Computed values

r2SCAN meta-GGA gives rhombohedral Ba$_{2}$FN (R$\bar{3}$m) a Pugh's ductility index (B/G) of 2.08, a v$_{l}$ of 3.92 km s⁻¹, a S-wave velocity V$_{S}$ of 2.12 km s⁻¹, an average elastic wave velocity v$_{m}$ of 2.37 km s⁻¹, a Debye temperature θ$_{D}$ of 248 K and a minimum lattice contribution to the thermal conductivity of 0.56 W/m-K.
r2SCAN meta-GGA predicts that tetragonal Be$_{3}$Ru$_{2}$ (P4/mbm) has a reflectance at 450 nm of 47 %, a reflectance at 550 nm of 50 %, a reflectance at 633 nm of 55 % and a reflectance at 650 nm of 55 %.
r²SCAN+U gives Magnéli phase O$_{11}$V$_{6}$ a m$_{e}$* of 5.30 m0.
r²SCAN+U gives orthorhombic BGaNiO$_{4}$ (Cmcm) a modulus of rigidity (G) of 92.0 GPa, a tensile modulus of 240 GPa, a Poisson ratio of 0.30, a mass density of 5.40 g/cm³, a bulk modulus of elasticity of 196 GPa and an A^U of 0.78.